Simulation summary

## wurtzite gallium mononitride in P6_3mc, #186, complex formed by an indium-on-gallium substitution and a magnesium-on-gallium substitution, charge 0, spin 1/2, about C1 symmetry, nucleus: N with 2 Ga at 1.89 Å, 1 Mg at 2.03 Å and 1 In at 2.07 Å, 3.24 Å from the atom with the most spin
r2SCAN on HSE06 geometries results
remark: may not be the lowest state of this charge; the cell is far too small for this state; sensitive to the k-mesh
¹⁴N nuclear quadrupole coupling constant: -1.87 MHz
N↑ − N↓ in the atom's Voronoi cell: 0.032 electrons